ZrTm₃Na₃S₈ (space group R3̄m, rhombohedral) was studied in r2SCAN, where its electron DOS mass m_de equals 0.90 m_0, its N_C (300 K) equals 2.2e+19 per cm³, its energy separation between the two lowest conduction bands equals 0.06 eV, its hole eff. mass equals 0.86 m_0, its hole DOS mass m_dh equals 2.1 m_0 and its effective density of states in the valence band at 300 K equals 7.5e+19 per cm³.
Within r2SCAN, RbNaAs2O6 (space group C2/c) is found to have an average Bader volume of Rb of 24.2 Å³, an average Bader volume of Na of 10.2 Å³, an average Bader volume of As of 8.7 Å³ and an average Bader volume of O of 18.5 Å³.
Within r2SCAN+rVV10, C₁₅H₁₁BrO₂S (space group P1̄, triclinic) is found to have an elastic modulus c24 of 0.9 GPa, an elastic modulus c25 of 1.8 GPa, an elastic modulus c26 of 3.9 GPa, an elastic modulus c34 of 7.2 GPa, an elastic modulus c35 of 0.7 GPa and an elastic modulus c36 of 2.1 GPa.
Ge(SO4)2 (space group C2/c) was studied in r2SCAN with spin–orbit coupling, where its spin-splitting energy ΔE (VB) equals 0.00 meV, its valence-band spin-splitting coefficient α equals 0.00 eV Å, its conduction-band spin splitting equals 0.00 meV and its spin-splitting parameter α of the conduction band equals 0.00 eV Å.
Within r2SCAN+rVV10, CdHg₄TeSe₄ (space group I4̄m2, tetragonal) is found to have a Te 5p orbital occupancy per atom of 4.8, a centroid of the occupied Te 5p PDOS (E_F = 0) of -2.30 eV, a Se 4p orbital occupancy per atom of 5.0 and a centroid of the occupied Se 4p PDOS (E_F = 0) of -2.61 eV.
FeV₃ (space group P4/mmm, tetragonal) was studied in r2SCAN, where its reflectance trough wavelength equals 430 nm and its reflectivity at the dip wavelength equals 52 %.
ScRu2SiC (space group Cmcm) was studied in r2SCAN, where its C 2p orbital occupancy per atom equals 3.1 and its centroid of the occupied C 2p PDOS (E_F = 0) equals -4.56 eV.
Within r2SCAN, TiFeKS₃ (space group Cmcm, orthorhombic) is found to have an average iron spin moment with its induced spin polarisation included of 3 μ_B.